compound  system  method  remark  greatest depth of the H (below the host's highest atom, negative above it) [Å]  closest approach of the projectile to any Al atom [Å]  closest approach of the projectile to any F atom [Å]  closest approach of the projectile to any O atom [Å]  greatest recoil energy of any of the slab's Al atoms [eV]  greatest recoil energy of any of the slab's O atoms [eV]
rearranged form of amorphous Al2O3 with F  one impact of a neutral 5 eV H atom, incident along the normal, on a line that passes 1.32 Å from F 0.7 Å above the top and 1.45 Å from Al 0.5 Å below the top, slab at 0 K  r2SCAN molecular dynamics  one trajectory, not a mean; a learned potential made the glass  0.76  1.59  1.42  0.90  0.07  0.16